Formula, Space group, Case, Functional, Remark, Result
"hydroxylated α-Al2O3(0001), with 15.3 bridging OH per nm²", -, "reaction O-H* + SiH3Me → O-SiH2Me* + H2 (first ligand exchange), calculated in a cell of 1.37 square nanometers", transition-state theory on HSE06-D3(BJ)//r2SCAN+rVV10, r2SCAN+rVV10 missed its lab check on barriers; a higher saddle may lie on the way, log10 of the gas-surface reaction rate per available site (s⁻¹) at a reactant partial pressure of 1 Torr and 100 °C -9.6; log10 of the gas-surface reaction rate per available site (s⁻¹) at a reactant partial pressure of 1 Torr and 200 °C -7.4; log10 of the gas-surface reaction rate per available site (s⁻¹) at a reactant partial pressure of 1 Torr and 300 °C -6.0; log10 of the gas-surface reaction rate per available site (s⁻¹) at a reactant partial pressure of 1 Torr and 400 °C -4.9; log10(k_f/s⁻¹) at 100 °C starting from the adsorbed pre-reaction complex -4.5; log10(k_f/s⁻¹) at 200 °C starting from the adsorbed pre-reaction complex -1.2
bulk diffusion of Pd in fcc Cu, -, -, PBEsol, the same calculation in r2SCAN missed its lab check, Pd–V pair migration energy (Cu sites) 0.98 eV
clean Rh(111), -, "band of the symmetric N-C stretch of CH3 bonded to N (one mode per cell) at the reacting site before the step NMe2* + H* → HNMe2 (earlier: HNMe2 dissociates at a bond to H), cell covering 1.0 square nanometres", rev-vdW-DF2, -, average interatomic distance in the bonds that stretch 1.471 angstrom
amorphous phase of In-Ga-Zn-O with 4:2:3 cation stoichiometry, -, "O atom (neighbours Zn at 2.01 Å (which has 5 O), In at 2.11 Å (5 O), In at 2.12 Å (5 O), Ga at 2.15 Å (5 O); 2.77 Å from the defect) at an O vacancy (charge +2; the missing O was bonded to 2 In and 1 Ga; nearest metals In at 2.3 Å, In at 2.3 Å, Ga at 2.4 Å, Zn at 2.6 Å and Zn at 3.4 Å), 1 eV broadening, energies calibrated against the measured ZnO peak", LAK with a full core hole on r2SCAN geometries, not checked against measurements; a learned potential made the glass, "oxygen K-edge photoabsorption cross section at peak 1 of 4 0.86 Mb; X-ray absorption cross-section σ at the 2nd of 4 O K-edge peaks 0.96 Mb; σ_peak (O K-edge XAS, peak 3 of 4) 0.58 Mb; O K-edge XAS peak cross-section (peak 4 of 4) 0.47 Mb"
breakdown of Mo(CH2CHCH2)3(CH2CHCH)* into Mo(CH2CHCH2)3* and CH2CHCH* on an Mo(110) surface carrying a preadsorbed O layer of 9.1 atoms per nm², -, 1.75 nm² of surface per periodic cell, optB88-vdW//rev-vdW-DF2, the same calculation in rev-vdW-DF2 missed its lab check on clean surfaces' barriers, "activation energy from the adsorbed reactant 0.54 eV; E_a of the reverse step, with the products adsorbed apart as the reference 1.21 eV"
Ga vacancy near the interface of SiO2 on the polar faces of Al0.25Ga0.75N, -, "site 5.8 Å inside Al0.25Ga0.75N from interface 1, where the metal face (0001) of Al0.25Ga0.75N meets SiO2, with 4 N nearest neighbours", HSE06, one site in one model; a metastable level; the defect moves or rebonds away from this site; includes a wider rearrangement of the stack; not converged with the cell's size; an unsure charge correction; this method missed its lab check, Fermi level position above the Al0.25Ga0.75N VBM where the stable charge state changes between +3 and +2 1.25 eV; depth of the (+3/+2) level below the Al0.25Ga0.75N conduction band minimum 2.47 eV; (+3/+2) charge transition level above the a-SiO2 VBM 2.14 eV; CTL (+3/+2) depth below the a-SiO2 CBM 5.33 eV
zinc-blende Si0.5Ge0.5, -, "F_i-O_i complex, an ordered alloy, charge 0, spin 1/2, about Cs symmetry, nucleus: Si with 1 O at 1.62 Å, 1 F at 1.69 Å and 2 Ge at 2.37 Å, 2.85 Å from the atom with the most spin", PBEsol on HSE06 geometries, this charge is never the stable one; sensitive to the k-mesh, net unpaired spin inside the atomic Voronoi polyhedron 0.056 electrons
amorphous In-Ga-Zn oxide (In:Ga:Zn = 2:3:1), -, "O atom (bonded to 2 In and 1 Ga; 2.69 Å from the defect) at an O vacancy holding one H (charge +1; as H on metal; the missing O was bonded to 2 In and 2 Ga; nearest metals Ga at 1.9 Å, Ga at 2.4 Å, In at 2.4 Å, In at 2.8 Å and In at 3.4 Å)", LAK on r2SCAN geometries, such values missed their lab check; a learned potential made the glass, ¹⁷O quadrupolar coupling constant C_Q 5.28 MHz
SiC, F-43m, "P on C's site at the Si core of the 90° Shockley partial, Burgers vector 1/6⟨112⟩, line along ⟨110⟩, glide plane (111), core structure: glide set, with the double-period reconstruction, one defect per 12.3 Å of line", r2SCAN, -, "nearest-neighbour distance of P in the bulk, charge state +1 2.15 angstrom; Löwdin charge of P in the bulk, charge state +1 -0.09 e"
monoclinic hafnium(IV) oxide, -, "In_Hf-Lu_Hf complex, overall spin moment 0 μB when the defect charge is 0, 1 μB when it is -1", HSE06, one charge is never the lowest (negative U); such values missed their lab check, "reorganisation energy λ for q = -1, starting at the q = 0 equilibrium geometry 4.08 eV"
"Mn/ZrN(100) (single adatom, bare surface)", -, -, r2SCAN+rVV10, the program warned about an electronic state, "shortest distance to an N atom at the transition state of the lowest-barrier hop 2.89 angstrom; perpendicular height at the transition state for the most favourable hop, referenced to the clean surface's highest atom 2.35 angstrom; q_Bader at the saddle point of the easiest hop -0.19 e; unsigned Hirshfeld spin moment of the adatom in the transition state for the easiest hop 4.63 μB"
titanium disilicide, #63, Nb_Ti, optB86b-vdW on r2SCAN geometries, not checked against measurements, solution energy of Nb relative to bulk Nb and bulk Ti 0.44 eV
complex formation step Hg(H2O)6²⁺ + Br⁻ ⇄ HgBr(H2O)4⁺ + 2 H2O in aqueous medium, -, -, ωB97M-V/C-PCM//B3LYP-D4 with no outer waters, the same calculation in ωB97M-V/SMD missed its lab check, common logarithm of the equilibrium binding constant at 25 °C 16.4
"etch reaction of Si(SiH3)3-SiH3 with NH4⁺/F⁻ (silicon cluster model, Si-Si bond breaking, aqueous)", -, "3 more waters included explicitly, 1 mol dm⁻³ etchant with its components already associated, proceeds directly with no adduct", LC-ωPBE-D3(BJ)/SMD//B3LYP-D4, this method missed its lab check, "relative Gibbs energy of the pre-reactive complex (25 °C, separated reactants as zero) 29.6 kJ mol⁻¹; G(intermediate) − G(separated reactants) at 25 °C (bond broken, new group on the center) 137.2 kJ mol⁻¹; ΔG of TS2 vs. separated reactants (H transfer, 25 °C) 148.0 kJ mol⁻¹; free energy of the product complex with respect to the isolated reactants at 25 °C 23.3 kJ mol⁻¹"
SiF2I2 adsorbate on the Si-terminated (021) surface of ZrSi2 (axis setting c < a < b), -, -, rev-vdW-DF2, "some starts fell apart, so it may be short-lived", "adsorption-induced change in zero-point energy 0.01 eV; Bader charge on the adsorbate (net) -0.11 e; ΔWF on adsorption, 0.92 nm² per adsorbate -0.02 eV; largest harmonic frequency of the adsorbed species 899 cm-1"
reaction Ru(C6H6)(tmm)(g) + 4 CH3CH(CH3)OH(g) → Ru(s) + 4 CH3C(CH2)OH(g) + 5 C2H4(g), -, tmm: trimethylenemethane, r2SCAN+rVV10//rev-vdW-DF2, "this method missed its lab check, putting depositions too far uphill", reaction energy (electronic) 4.85 eV; reaction Gibbs energy at 200 °C with all gaseous species at partial pressures of 1 bar 1.07 eV; reaction Gibbs energy at 300 °C with all gaseous species at partial pressures of 1 bar 0.36 eV; reaction Gibbs energy at 400 °C with all gaseous species at partial pressures of 1 bar -0.33 eV
amorphous phase of In-Ga-Zn-O with 1:3:6 cation stoichiometry, -, "Zn atom (bonded to 4 O at 1.91 to 2.01 Å), sample 7, generated by quenching, no defect introduced", HSE06 on r2SCAN geometries, such values missed their lab check; a learned potential made the glass, ⁶⁷Zn quadrupole coupling C_Q (eQV_zz/h) -15.9 MHz
cobalt disilicide, #225, "O_i, 1 bar O2 atmosphere, in the absence of compound formation", RPBE on rescaled r2SCAN geometries, "not checked against measurements; beyond the dilute limit, so only a formal value", "log₁₀ c_eq (dissolved O atoms per host atom, T = 100 °C) 3.9; log₁₀ c_eq (dissolved O atoms per host atom, T = 400 °C) 0.7; log₁₀ c_eq (dissolved O atoms per host atom, T = 800 °C) -0.7"
amorphous In-Ga-Zn oxide (In:Ga:Zn = 1:4:1), -, "O atom (bonded to 2 In, 1 Ga and 1 Zn at 1.88 to 2.27 Å), defect-free, quenched sample 7", r2SCAN, such values missed their lab check; a learned potential made the glass, ¹⁷O quadrupolar coupling constant C_Q 2.43 MHz; asymmetry parameter η of the electric field gradient tensor 0.23
additional indium atom in the amorphous Hf41Si11N48 matrix, -, "relaxed from the largest voids, site-averaged", PBEsol on r2SCAN geometries, not checked against measurements; a learned potential made the glass, solution energy referenced to bulk In 1.21 eV
reaction Rh(Cp)* → Rh(cyclo[CCHCHCHCH])* + H* on Al/Rh-terminated RhAl(110) precovered with 4.9 AlCl per nm², -, 1.01 nm² of surface per periodic cell, RPBE//rev-vdW-DF2, -, "coverage-induced shift of the transition-state energy from its clean-surface value, both relative to the gas phase -0.54 eV"
a-Si:H with 10 at.% H (H12Si108 model), -, "one CH4 molecule, at one cell's bottleneck, in a ring of 10 Si atoms, centred 2.05 Å from the nearest atom of the undisturbed glass, closest contact H to Si 1.78 Å", r2SCAN+rVV10, not checked against measurements; a learned potential made the glass; bonds of the glass change; a lower path may be missing, "permeation barrier (highest point on the lowest-barrier path through the glass, relative to the free gas) 5.01 eV; migration energy E_m (deepest site to the peak of the lowest-barrier path across the glass) 5.17 eV; ZPE correction to the permeation barrier 0.08 eV"
amorphous-phase Ga2O3, -, "Ga atom (with a share of the trapped electrons; neighbours O at 1.87, 1.94 and 1.98 Å; nearest metal Ga at 2.43 Å; 1.41 Å from the defect) at an O vacancy (charge 0; the missing O was bonded to 3 Ga; nearest metals Ga at 1.4 Å, Ga at 1.6 Å, Ga at 2.3 Å, Ga at 3.1 Å and Ga at 3.6 Å)", LAK ΔSCF on r2SCAN geometries, not checked against measurements; a learned potential made the glass, "E_B(Ga 2p) − ⟨E_B(Ga 2p, defect-free film)⟩ -0.04 eV"
Ga-Zn-O in the amorphous phase (Ga:Zn at. ratio 2:1), -, "O atom (bonded to 2 Ga and 1 Zn; 3.77 Å from the defect) at interstitial H (charge -1; as a hydroxyl; nearest metals Zn at 2.3 Å, Ga at 2.4 Å, Ga at 2.5 Å, Zn at 2.6 Å and Ga at 3.3 Å)", r2SCAN, "not checked against measurements; a learned potential made the glass; it may ionize in a larger cell; metals trap two of the electrons; without the cell's charged background, about 0.2 eV higher per unit of positive charge; with the core hole its sign may differ", "O 1s BE shift (initial state only) vs. mean O BE of the defect-free film 0.12 eV; ΔE_B(O 1s, initial state) with respect to the same site in the defect-free cell 0.15 eV"
adsorbed cyclic CH(SiH3)CHCHCHCH on the Ti5Si3(0001) surface exposing both Si and Ti, -, -, detailed balance with unit sticking on rev-vdW-DF2, "this method missed its lab check on binding energies; the program warned about an electronic state; some starts fell apart, so it may be short-lived", log10 k_des (s⁻¹) at 200 °C -10.0; log10 k_des (s⁻¹) at 300 °C -5.1; log10 k_des (s⁻¹) at 400 °C -1.7
clean Pt(111), -, "surface Pt atom (bonded to 9 Pt, and to W of the adsorbate; 0.1 Å above the adsorbate-free surface's top heavy atom; Pt-Pt 2.74 to 2.86 Å, Pt-adsorbate W 2.89 Å) beside the adsorbed product of the step W(CO)5* → W(CO)4* + CO* (earlier: W(CO)6 dissociates at its bond to CO), areal coverage of 0.94 per square nanometer", PBEsol ΔSCF on r2SCAN+rVV10 geometries, "its lab check passed, but had no case like this; the program warned about the relaxation's electronic state; the product may have lower forms", "Pt 4f7/2 binding energy (referenced to the Fermi level, calibrated to one measured line) 70.86 eV; Pt 4f7/2 BE shift from the substrate signal -0.20 eV"
amorphous In-Ga-Zn oxide (In:Ga:Zn = 10:1:1), -, "O atom (bonded to 3 In; 3.61 Å from the defect) at an O vacancy (charge +2; the missing O was bonded to 2 In and 1 Ga; nearest metals Ga at 1.3 Å, In at 2.4 Å, In at 2.5 Å, Zn at 2.9 Å and In at 3.3 Å)", HSE06 on r2SCAN geometries, such values missed their lab check; a learned potential made the glass; includes a lasting rearrangement of the glass, ¹⁷O quadrupolar coupling constant C_Q 3.86 MHz
hydroxyl-terminated hexagonal La2O3(0001) with a surface OH density of 10.0 nm⁻², -, "C atom (in C4H10AlO; bonded to H, O and 2 C) of the adsorbed product of the step O-H* + AlMe2(OiPr) → O-AlMe(OiPr)* + CH4, areal coverage of 0.83 per square nanometer", PBEsol ΔSCF on r2SCAN+rVV10 geometries, "its lab check passed, but had no case like this; one of several forms of this termination; the surface is metastable, as it has a lower form; the product may have lower forms; a little less sure, as it converged slowly", "C 1s binding energy (referenced to the vacuum level of the adsorbate-free surface, calibrated to one measured line) 290.36 eV"
reaction Ir(cod)(Cp)* + H* → Ir(cod)* + CpH* on Ir(211) precovered with 5.5 H per nm², -, "1.82 nm² cell, cod: 1,5-cyclooctadiene", harmonic transition-state theory on rev-vdW-DF2, "this method missed its lab check on clean surfaces' barriers; an adsorbate's ring lies on the surface, and has nearly left its metal; the barrier may be far too high, as the path may not begin at the reactant's lowest pose; the path may rise further; the barrier may be too low, as DFT didn't follow the whole path; only an estimate, as no saddle converged; may be too fast, as any rise to the separated fragments isn't counted", log10 of the forward rate constant in site⁻¹ s⁻¹ at 200 °C and unit coverages -3.6; log10 of the forward rate constant in site⁻¹ s⁻¹ at 300 °C and unit coverages -0.5; log10 of the forward rate constant in site⁻¹ s⁻¹ at 400 °C and unit coverages 1.6
amorphous SiO2 on amorphous InGaZnO4, -, In atom (bonded to 4 O at 1.98 to 2.32 Å; 2.9 Å from the defect's centre; 1.6 Å into the amorphous SiO2 from the interface) at an O vacancy with added N (charge +5; 0.5 Å into the amorphous InGaZnO4 from the interface) in a stack, r2SCAN ΔSCF on HSE06 geometries, atoms' shifts narrowly missed their lab check; one small model of the interface; includes a wider rearrangement of the stack; an unsure alignment; atoms move off their sites; the passivant doesn't stay bonded at the defect, XPS binding-energy shift of In 3d from the same atom's defect-free value 2.03 eV
AlTi2C, #194, "interstitial P diffusion, in the (001) plane, along the fastest direction, PH3 and H2 at 1 bar each, hypothetical dilute solid solution with no compound phases", RPBE + harmonic transition-state theory on rescaled r2SCAN geometries and vibrations, "not checked against measurements; beyond the dilute limit, so only a formal value", log10 permeability in atoms/(m·s) at 100 °C 20.9; log10 permeability in atoms/(m·s) at 400 °C 21.9; log10 permeability in atoms/(m·s) at 800 °C 22.6
amorphous In-Ga-Zn oxide (In:Ga:Zn = 3:1:1), -, "O atom (bonded to 3 In and 1 Ga; 3.65 Å from the defect) at interstitial H (charge +1; as a hydroxyl; nearest metals Zn at 2.2 Å, In at 2.4 Å, In at 2.6 Å, Ga at 2.6 Å and In at 2.9 Å)", LAK on r2SCAN geometries, such values missed their lab check; a learned potential made the glass, ¹⁷O quadrupolar coupling constant C_Q -3.22 MHz